Simulation summary

According to r²SCAN, the (201) facet of CoTi5 [Cmcm] (ISPIN = 1) has a surface energy of 2.02 J/m2.

At the r²SCAN level, Hf3Si2 [P4/mbm] (ISPIN = 1) shows an energy of formation of -0.84 eV/atom.

According to r²SCAN, Y2Ir2Si [C2/c] has a shear modulus of 40 GPa and a Young's modulus of 108 GPa.

According to HSE06, AgF5Mg2 [Cmmm] has a volume of 12.1 Å³/atom.